| formula | space group | case | functional | result | measured |
|---|---|---|---|---|---|
| CdIn2S4 | Fd-3m | - | r²SCANh | calculated VBM–CBM gap 2.4 eV | band gap = 2.28 eV (spinel, 300 K, indirect, allowed, optical) |
| wurtzite zinc oxide | - | on the r2SCAN structure | r²SCAN with independent particles and HSE06's gap, at long wavelengths | optical index n 1.94; birefringence 0.0100 | refractive index = 2 (zincite), size of the birefringence = 0.016 (zincite, at 589 nm, natural crystal, 99.63% ZnO) |